Simulation summary

We ran HSE06 on a C-for-B substitution adjacent to an O-for-N substitution in zinc-blende BN (minimum-energy configuration at every charge state) (remark: not checked against measurements) and found that its acceptor level (0/−) above Ev is 5.75 eV, its rate of change with pressure of ET − EV for the (0/-1) level is 28 meV/GPa and its pressure coefficient of the energy separation from the (0/-1) level up to the CBM is -25 meV/GPa. We ran ωB97M-V/SMD//B3LYP-D4 on the first intermediate in the aqueous cleavage of the Zr-O bond of ZrF3-OSi(OH)3 (a cluster model of a silicate of Zr) by HCl (3 further explicit waters, etchant at 1 mol/L, its parts already together, a path on which the metal first binds the new group; at this point: with the bond whole and a new group other than water on the metal) and found that its Zr–O(leaving group) Wiberg bond index is 0.73, its central Zr atomic charge (IAO) is 1.75 e, its IAO atomic charge on the departing O atom is -0.95 e and its Wiberg bond index (WBI) for the new Zr-Cl bond is 0.63.